DFT results

When Al₃B₃As₄Sb₂ (P3m1) ((0001) biaxial strain, ε = +1.5%) is calculated with SG4 (remark: without LO-TO splitting), the highest zone-center phonon is 609 cm⁻¹.
We ran PET-OMat-S (machine-learned potential) on GeSi4C5 (Imm2) (remark: without LO-TO splitting) and found that its highest zone-center phonon is 858 cm⁻¹.
When Rb2LiAlF6 (P-3m1) is calculated with r²SCAN (remark: without LO-TO splitting), the highest zone-center phonon is 708 cm⁻¹.
When Al6P2AsSb3 (P3m1) (on the lattice of Ga6P2AsSb3) is calculated with GGA-PBEsol (remark: without LO-TO splitting), the highest zone-center phonon is 436 cm⁻¹.
We ran r²SCAN on ZrNi₆Al (P4/mmm) ((110) biaxial strain, ε = +1.5%) (remark: without LO-TO splitting) and found that its highest zone-center phonon is 325 cm⁻¹.
When Ni2AuAl (P4/mmm) (on the lattice of Ni2AuGa) is calculated with SevenNet-0 (machine-learned potential) (remark: without LO-TO splitting), the highest zone-center phonon is 246 cm⁻¹.
We ran r²SCAN on BaAu₂P₄ (Fddd) ((010) biaxial strain, ε = -1%) (remark: without LO-TO splitting) and found that its highest zone-center phonon is 455 cm⁻¹.
We ran WC on TiRuFeGe (F4̄3m) (+3% strain applied along the [001] axis) (remark: without LO-TO splitting) and found that its highest zone-center phonon is 270 cm⁻¹.
When LiAgAl₂Se₃Te (P1) is calculated with r²SCAN (remark: without LO-TO splitting), the highest zone-center phonon is 364 cm⁻¹.
When CuAgZnSiSTe3 (P1) (+1.6% biaxial strain in the (001) plane, other dimensions held) is calculated with GGA-PBEsol (remark: without LO-TO splitting), the highest zone-center phonon is 403 cm⁻¹.
When Ta₄CoSi (I422) is calculated with MACE-MPA-0 (machine-learned potential) (remark: without LO-TO splitting), the highest zone-center phonon is 375 cm⁻¹.
When ordered CoGeS₀.₅Te₁.₅ (R3m) (same cell size and shape as Sn₂Ge₂STe₃) is calculated with GGA-PBEsol (remark: without LO-TO splitting), the highest zone-center phonon is 208 cm⁻¹.